Computed values

Ce$_{2}$IrIn$_{8}$ (space group P4/mmm, No. 123) by r2SCAN => interband ε2 (0.5 eV) 67, interband ε2 (0.75 eV) 46, interband ε2 (1 eV) 42, interband ε2 (1.25 eV) 36, interband ε2 (1.5 eV) 29, interband ε2 (2 eV) 21
ScTi$_{2}$Cu$_{4}$ (space group I4/mmm, No. 139) by r2SCAN => interband ε2 (3 eV) 15, interband ε2 (5 eV) 11
Ca2LaRh (space group Pnma) by r2SCAN => interband ε2 (0.5 eV) 70, interband ε2 (0.75 eV) 42, interband ε2 (1 eV) 32, interband ε2 (1.25 eV) 23, interband ε2 (1.5 eV) 18, interband ε2 (2 eV) 13
BaCuAl$_{2}$ (space group R3m, No. 160) by r2SCAN => interband ε2 (0.5 eV) 17, interband ε2 (0.75 eV) 25, interband ε2 (1 eV) 29, interband ε2 (1.25 eV) 24, interband ε2 (1.5 eV) 15, interband ε2 (2 eV) 14